First-principles data

gas-phase dissociation GaCl2(SMe)⁻ → GaCl(SMe) + Cl⁻ by ωB97M-V//ωB97X-D3(BJ) (remark: not checked against measurements) → reaction energy for dissociation at 0 K 2.13 eV
the gas-phase dissociation Rh(CO)3(NO)⁻ → Rh(CO)3⁻ + NO by ωB97M-V//ωB97X-D3(BJ) (remark: not checked against measurements; the double hybrid and the other functionals disagree) → reaction energy for dissociation at 0 K 0.52 eV
gas-phase fragmentation of GaCl(NH3)⁺ to Cl⁺ and neutral Ga(NH3) by ωB97M-V//ωB97X-D3(BJ) (remark: not checked against measurements) → reaction energy for dissociation at 0 K 9.65 eV
gas-phase dissociation RhCp(thf)⁻ (in loosely held pieces) → Rh(thf)⁻ (as loosely held pieces) + Cp, thf: tetrahydrofuran by ωB97M-V//ωB97X-D3(BJ) (remark: not checked against measurements; a ground state's spin is unsure) → reaction energy for dissociation at 0 K 2.80 eV
the gas-phase dissociation SiFBrI⁺ → SiFBr⁺ + I by ωB97M-V//ωB97X-D3(BJ) (remark: not checked against measurements) → reaction energy for dissociation at 0 K 3.32 eV
gas-phase dissociation CrO2Me2⁺ (rearranged) → Cr(O)Me2 + O⁺ by ωB97M-V//ωB97X-D3(BJ) (remark: not checked against measurements; unsure, as CCSD(T) disagrees; the double hybrid and the other functionals disagree) → reaction energy for dissociation at 0 K 10.36 eV
dissociation of gas-phase NHBr2⁺ into NBr2⁺ and H by ωB97M-V//ωB97X-D3(BJ) (remark: not checked against measurements) → reaction energy for dissociation at 0 K 3.99 eV
the gas-phase dissociation CBrI3⁻ → CBrI2 + I⁻ by ωB97M-V//ωB97X-D3(BJ) (remark: not checked against measurements) → reaction energy for dissociation at 0 K 0.56 eV
gas-phase dissociation InMe2(NiPr2)⁺ → InMe2⁺ + NiPr2 by ωB97M-V//ωB97X-D3(BJ) (remark: not checked against measurements) → reaction energy for dissociation at 0 K 1.88 eV
gas-phase dissociation AlMe2(NEt2)⁺ → AlMe2⁺ + NEt2 by ωB97M-V//ωB97X-D3(BJ) (remark: not checked against measurements) → reaction energy for dissociation at 0 K 2.67 eV
gas-phase dissociation Mo(EtCp)(CO)⁺ → Mo(CO)⁺ + EtCp by ωB97M-V//ωB97X-D3(BJ) (remark: not checked against measurements) → reaction energy for dissociation at 0 K 4.10 eV
dissociation of CoF2⁻ into CoF⁻ and F in the gas phase by ωB97M-V//ωB97X-D3(BJ) (remark: not checked against measurements) → reaction energy for dissociation at 0 K 5.78 eV
the gas-phase dissociation CH3Cl⁻ (in loosely held pieces) → CH2Cl + H⁻ by ωB97M-V//ωB97X-D3(BJ) (remark: not checked against measurements) → reaction energy for dissociation at 0 K 3.59 eV
the gas-phase dissociation InMeF⁺ → InF⁺ + CH3 by ωB97M-V//ωB97X-D3(BJ) (remark: not checked against measurements) → reaction energy for dissociation at 0 K 3.36 eV
the gas-phase dissociation c-C6H12⁺ → C6H11 (SMILES [CH]1CCCCC1) + H⁺, parent molecule: cyclohexane by ωB97M-V//ωB97X-D3(BJ) (remark: not checked against measurements) → reaction energy for dissociation at 0 K 7.92 eV
gas-phase dissociation Fe(OH)(Me-amd)⁺ → Fe(Me-amd)⁺ + OH, Me-amd: N,N'-dimethylacetamidinato by ωB97M-V//ωB97X-D3(BJ) (remark: not checked against measurements) → reaction energy for dissociation at 0 K 3.33 eV
the gas-phase dissociation GeH2(OMe)2⁺ → GeH(OMe)2⁺ + H by ωB97M-V//ωB97X-D3(BJ) (remark: not checked against measurements) → reaction energy for dissociation at 0 K 1.04 eV
the gas-phase dissociation VBr2⁻ → VBr⁻ + Br by ωB97M-V//ωB97X-D3(BJ) (remark: not checked against measurements; a ground state's spin is unsure) → reaction energy for dissociation at 0 K 4.55 eV
gas-phase Cl atom loss from TiCl⁺ to form Ti⁺ by ωB97M-V//ωB97X-D3(BJ) (remark: not checked against measurements; unsure, as CCSD(T) disagrees) → reaction energy for dissociation at 0 K 4.02 eV
gas-phase fragmentation of the rearranged ZrH4⁺ cation to ZrH3⁺ and atomic hydrogen by ωB97M-V//ωB97X-D3(BJ) (remark: not checked against measurements) → reaction energy for dissociation at 0 K 2.24 eV
the gas-phase dissociation Zn(CH2tBu)Cl⁺ → ZnCl + CH2tBu⁺ (rearranged) by ωB97M-V//ωB97X-D3(BJ) (remark: not checked against measurements) → reaction energy for dissociation at 0 K 0.22 eV
the gas-phase dissociation Ag(Me-amd)⁺ → Ag⁺ + Me-amd, Me-amd: N,N'-dimethylacetamidinato by ωB97M-V//ωB97X-D3(BJ) (remark: not checked against measurements) → reaction energy for dissociation at 0 K 2.69 eV
loss of SiH3 from gas-phase Si5H12⁺ to form Si(SiH3)3⁺ by ωB97M-V//ωB97X-D3(BJ) (remark: not checked against measurements) → reaction energy for dissociation at 0 K 1.50 eV
gas-phase dissociation ZrCpH2⁻ → ZrCpH⁻ + H by ωB97M-V//ωB97X-D3(BJ) (remark: not checked against measurements; a ground state's spin is unsure) → reaction energy for dissociation at 0 K 3.24 eV